Simulation summary

When Ag1 Ni2 Sn1 in Pmm2 is calculated with DFT (PBEsol), the density ρ is 10.01 g/cm3, the mean nearest-neighbour distance is 2.647 angstrom, the lattice constant a is 4.343 angstrom, the lattice constant b is 5.388 angstrom, the c-axis length is 4.877 angstrom and the Ni-site bond length averaged over the 12 nearest neighbours is 2.717 angstrom.